rhombohedral NS$_4$Se$_3$Y$_8$ [R$\bar{3}$m] by r2SCAN meta-GGA → average volume of yttrium atoms by Bader partitioning 15.5 Å³, average volume of nitrogen atoms by Bader partitioning 18.9 Å³, average volume of selenium atoms by Bader partitioning 30.0 Å³, average volume of sulfur atoms by Bader partitioning 27.6 Å³
tetragonal IrMg$_4$Pt$_3$ [P4/mmm] by r2SCAN meta-GGA → average volume of magnesium atoms by Bader partitioning 5.0 Å³, average volume of iridium atoms by Bader partitioning 25.4 Å³, average volume of platinum atoms by Bader partitioning 25.5 Å³
tetragonal GaNbPd$_2$ [P4/mmm] by r2SCAN meta-GGA → average volume of palladium atoms by Bader partitioning 17.2 Å³, average volume of niobium atoms by Bader partitioning 15.0 Å³, average volume of gallium atoms by Bader partitioning 11.5 Å³
CaInSn [P63/mmc] by r2SCAN meta-GGA → average volume of calcium atoms by Bader partitioning 15.8 Å³, average volume of indium atoms by Bader partitioning 30.1 Å³, average volume of tin atoms by Bader partitioning 40.2 Å³